Computed values

According to harmonic transition-state theory on RPBE//rev-vdW-DF2, the reaction HCOOH* → HCO* + OH* on Ru(0001) precovered with 1.9 (MeCp) per nm² (1.59 nm² cell) has a log10 of the forward rate constant in s⁻¹ (200 °C) of 6.9, a log10 of the forward rate constant in s⁻¹ (300 °C) of 7.8 and a log10 of the forward rate constant in s⁻¹ (400 °C) of 8.5. At the HSE06 on r2SCAN geometries level, an O atom (bonded to 2 In and 1 Ga; 2.85 Å from the defect) at interstitial H (charge +1; as a hydroxyl; nearest metals Ga at 2.4 Å, Ga at 2.6 Å, Ga at 2.8 Å, In at 3.1 Å and Zn at 3.1 Å) in non-crystalline In–Ga–Zn oxide with [In]:[Ga]:[Zn] = 2:1:1 (remark: such values missed their lab check; a learned potential made the glass) shows a quadrupole coupling C_Q of ¹⁷O of 5.75 MHz. According to B3LYP-D4/C-PCM, the first transition state in the aqueous cleavage of the Si-C bond of SiF3-CH2SiH3 (a cluster model of SiC or SiCO) by water (helped by ethylenediamine) (3 further explicit waters, etchant at 1 mol/L, associative path; at this point: Si-O forms and H transfer) has a Si-C distance (bond to the leaving group) of 1.818 Å, a magnitude of the imaginary frequency of 53 cm-1, a Si-O distance (forming bond) of 2.887 Å and an angle between the forming bond and the bond to the leaving group of 82 degrees. According to r2SCAN+rVV10, the etch step *RhBr2 + *Br → RhBr3(g) (the Rh is an adatom, and takes Br from the terrace) on Rh(111) with 4.0 Br per nm² on its terrace (0.99 nm² cell) (remark: r2SCAN+rVV10's magnetism here may be an artefact; the saddle may be that of another motion) has a Bader charge of the reacting Rh atom at the transition state of 0.23 e and a Bader charge of the reacting Br atom at the transition state of -0.30 e. At the r²SCAN level, Ge on Si's site next to interstitial Si in diamond cubic Si [Fd-3m] (net spin 1 μB at charge +1 and 0 μB at charge 0, in a metastable form at charge 0) (remark: one charge is never the lowest (negative U); it has rearranged away from the named sites; such values missed their lab check) shows a relaxation energy (charge +1, from the geometry of charge 0) of 0.35 eV and a relaxation energy (charge 0, from the geometry of charge +1) of 0.19 eV. According to TASK on r2SCAN+rVV10 geometries, an MFM capacitor of tetragonal (P4mm) PbZr0.5Ti0.5O3 (001) with its TiC(001) top and bottom electrodes shorted (17 cation planes thick, ending in PbO, ordered alloy, rock-salt TiC strained to fit the film, abrupt single-domain model) (remark: the same calculation in HSE06 missed its lab check; the electrode is strained by up to 7.7%; a band edge is near the Fermi level in r2SCAN+rVV10, so carriers may spill into the film) has an electron barrier (interface that the polarization points away from) of 1.76 eV, an electron barrier (interface that the polarization points toward) of 0.04 eV, a hole barrier (interface that the polarization points away from) of 1.67 eV and a hole barrier (interface that the polarization points toward) of 3.39 eV. At the r2SCAN ΔSCF on r2SCAN+rVV10 geometries level, an O atom (bonded to 2 H, and to In of the surface) of intact adsorbed H2O on clean (110) surface of InP (coverage 0.68 per nm²) (remark: not checked against measurements) shows a core-level O 1s binding-energy shift (relative to O bonded to 2 H in gaseous H2O) of -1.61 eV, an initial-state part of the O 1s shift (relative to O bonded to 2 H in gaseous H2O) of 1.74 eV and a final-state (screening) part of the O 1s shift (relative to O bonded to 2 H in gaseous H2O) of -3.35 eV. At the HISS level, C on Al's site in α-Al2O3 [R-3c] (net spin 1 μB at charge -2 and 2 μB at charge -3) (remark: one charge is never the lowest (negative U); the spin is unsure; this method missed its lab check) shows a transition level above valence band (-2/-3) of 6.58 eV and a transition level below conduction band (-2/-3) of 2.87 eV. According to HSE06-D3(BJ)//r2SCAN+rVV10, the reaction B2H6(g) → BH3* + BH3(g) (dissociative adsorption; one BH3 stays on the Ge atom) at the two atoms of one dimer (bare Ge and bare Sn) on otherwise hydrogen-terminated Ge(001) 2x1 surface (2.56 nm² cell) (remark: not checked against measurements) has an adsorption energy before reaction (negative if bound) of -0.43 eV, a reaction energy (from the separated reactants to the separated products) of 1.09 eV and a reaction energy (from the separated reactants to the separated products, at the best site found) of 0.91 eV. According to r²SCAN, Co at a substitutional site (CoCu) in cubic Cu [Fm-3m] (108-site supercell) (remark: a lower filling of the d orbitals may be missing) has a magnetic moment of Co of 1.87 μB. At the HSE06 level, a substitutional Ir impurity at the Zr site (IrZr) in m-ZrO2 (net spin 1 μB at charge 0 and 0 μB at charge -1) (remark: such barriers missed their lab check, and real ones can be far lower) shows a classical capture barrier from the configuration-coordinate curves (electron capture at charge 0) of 1.14 eV and a Marcus capture barrier (electron capture at charge 0) of 1.07 eV. At the optB86b-vdW on r2SCAN geometries level, Si migration by the vacancy mechanism in VN [P-6m2] (on N's site, paired with a vacancy of N) (remark: the same calculation in r2SCAN missed its lab check; a structure wasn't relaxed in its final electronic state; an upper bound) shows an activation energy of diffusion at a fixed vacancy concentration of 3.06 eV.